Simulation summary

| crystal | system | functional | remark | result |
|---|---|---|---|---|
| near-interface oxygen vacancy in a-HfO2/a-InGa3Zn2O8 | depth in a-InGa3Zn2O8 = 1.4 Å, relative to interface 1 | HISS | one site in one model; a metastable level in HSE06; includes a wider rearrangement of the stack; the same calculation in HSE06 missed its lab check | transition level above valence band of amorphous InGa3Zn2O8 (+1/0) 2.44 eV |
| V_O + 2 H near the a-Al2O3/a-InGa3Zn2O8 interface | depth in a-InGa3Zn2O8 = 1.1 Å, relative to interface 1 | HSE06 | one site in one model; one charge is only metastable; the glass itself may hold the carrier; includes a wider rearrangement of the stack; this method missed its lab check | transition level above valence band of amorphous InGa3Zn2O8 (+2/0) 3.59 eV |